GFN1-xTB (tight binding) run on ordered AgBr0.5Cl0.5 (P-4m2, no. 115) finished: enthalpy of mixing ΔH_mix from the F-43m end members AgBr and AgCl = -8.985 meV per atom